DFT results

| Compound | Space group | Method | Result |
|---|---|---|---|
| triclinic Ga₃P₃S₁₀Se₂ | P1 | r2SCAN+rVV10 | mean mass of the heavier carrier 1.67 mₑ; ratio of the heavier carrier's mean mass to the lighter one's 1.83 |
| orthorhombic NbS₃Tl | Pnma | r2SCAN+rVV10 | mean mass of the heavier carrier 1.30 mₑ |
| monoclinic BaO₂Pb | C2/c | DFT (r2SCAN) | mean mass of the heavier carrier 1.07 mₑ |
| orthorhombic I₂OSr₂ | Ibam | r2SCAN+rVV10 | mean mass of the heavier carrier 1.40 mₑ; ratio of the heavier carrier's mean mass to the lighter one's 2.78 |
| rhombohedral BaO₃Te | R3m | DFT (r2SCAN) | mean mass of the heavier carrier 1.21 mₑ; ratio of the heavier carrier's mean mass to the lighter one's 1.89 |
| triclinic Cl₃I | P1̄ | r2SCAN+rVV10 | mean mass of the heavier carrier 1.96 mₑ; ratio of the heavier carrier's mean mass to the lighter one's 1.84 |
| hexagonal Br₃O₇Tl₁₇ | P6₃/mmc | r2SCAN+rVV10 | mean mass of the heavier carrier 0.82 mₑ |